DFT results

Calculations on Co2Al2PbSi (#74) with DFT (r2SCAN) yield a formation energy per atom of -0.1 eV atom⁻¹.

With DFT (PBEsol), we obtain for SrAu3Zn2 (#191) a basal-plane ρλ of 14.28 10⁻¹⁶ Ω m², a ρλ along the c-axis of 7.389 10⁻¹⁶ Ω m², an isotropic Poisson ratio (VRH) of 0.364, a longitudinal wave velocity of the polycrystalline aggregate of 3.394 km/s, an aggregate shear-wave velocity VS of 1.570 km/s and an elastic-constant Debye temperature TD of 195.6 K.